compound & space group & theory & remark & net magnetic moment [μB/atom] \\
\hline
SrInAlO$_4$ & No. 19 & r2SCAN+rVV10 & - & 0.00 \\
Bi$_3$NiO$_6$ & No. 193 & r2SCAN+U+rVV10 & the magnetic order is undecided & 0.25 \\
Ti$_2$MnCuAl$_4$ & No. 123 & PBEsol & - & 0.00 \\
Th$_2$Mn$_3$Al & No. 166 & r2SCAN & - & 0.55 \\